First-principles data

La6As2S (space group C2/m)
functional: DFT (r2SCAN)
La–neighbour distance averaged over the 2 closest atoms: 3.031 Å